{"formula": "MoInO4", "sg": "P21/c", "xc": "PBEsol", "minimum distance between any two atoms [Å]": 1.889}
{"formula": "Nb5V", "sg": "C2/m", "xc": "r2SCAN", "minimum distance between any two atoms [Å]": 2.775}
{"formula": "monoclinic BaCuBSe₃", "sg": "C2/m", "xc": "PBEsol", "minimum distance between any two atoms [Å]": 1.937}
{"formula": "monoclinic Cs₂HOCl", "sg": "P2₁/m", "xc": "HSE06", "minimum distance between any two atoms [Å]": 0.961}
{"formula": "monoclinic Cs₄PtO₄", "sg": "C2/m", "xc": "r2SCAN", "minimum distance between any two atoms [Å]": 1.941}
{"formula": "monoclinic Ru₂CoNiGe₄", "sg": "Cm", "xc": "r2SCAN", "minimum distance between any two atoms [Å]": 2.272}
{"formula": "Sc4GeTe4", "sg": "C2/m", "xc": "r2SCAN", "minimum distance between any two atoms [Å]": 2.762}
{"formula": "monoclinic LiAuS₂ (100)", "sg": "C2/m", "case": "slab thickness = 6.7 Å", "xc": "HSE06", "remark": "doubtful: two programs disagree under PBEsol", "minimum distance between any two atoms [Å]": 2.353}